Simulation summary

formula  space group  theory  long-wave refractive index by DMFT
CoTi2O5  Cmcm  r2SCAN+DMFT at 600 K with no U on the anions, paramagnetic, at long wavelengths  2.27